Calculated properties

Compound, Space group, Functional, Cell volume per atom [A^3/atom]
Sc6Zn5Si, #65, DFT (PBEsol), 17.7